Calculated properties

| formula | symmetry | system | theory | calculated band gap Eg [eV] | experiment |
|---|---|---|---|---|---|
| hexagonal GaNaSi | P63/mmc | - | HSE06 | 0.73 | - |
| tetragonal B2NP | P-4m2 | -1% [001] uniaxial strain | LDA (VWN) | 0.44 | - |
| tetragonal Ga2AgAsTe2 | I-4m2 | - | HSE06 | 0.69 | - |
| monoclinic La4Ba2S5O3 | Cm | - | HSE06 | 3.32 | - |
| tetragonal HfO2 | - | +3% [001] uniaxial strain | DD-RSH-CAM | 7.38 | unstrained HfO2 (monoclinic, P21/c): band gap 5.7 eV |
| tetragonal SnCaSe2 | P4/mmm | - | SCAN | 0.00 | - |
| trigonal MoTi3Ge2 | P-3m1 | - | SCAN+rVV10 | 0.00 | - |
| monoclinic Pb2HgI3Cl | Cm | - | HISS | 2.92 | - |
| ZrGa2Al | I-4m2 | - | PBEsol+SOC | 0.00 | - |
| triclinic AlAgP2Se5S | P1 | - | evGW0@r2SCAN | 2.55 | - |
| monoclinic HfLa2O5 | C2/c | - | HSE06 | 4.86 | - |
| tetragonal ZnPt3V2 | P4/mmm | - | HSE06 | 0.00 | - |
| hexagonal Rh3NaB | P6/mmm | lattice parameters set to NaPt3B values | HSE06 | 0.00 | - |
| tetragonal RuTi2Nb | P4/mmm | - | TM | 0.00 | - |
| monoclinic Cd2Mg2STe3 | Cm | pressure: 0.5 GPa | HSEsol | 2.08 | - |
| tetragonal Al2Co3Fe | P4/mmm | - | HSE06 | 0.00 | - |